DFT results

* intermetallic Ca2Rh3Zn (space group R-3m, #166), point defect Zn_Rh^{0}, 24-atom cell: DFT (PBEsol) electronic DOS in a window of about ±0.4 eV centered on the Fermi energy 0.742 states/eV per atom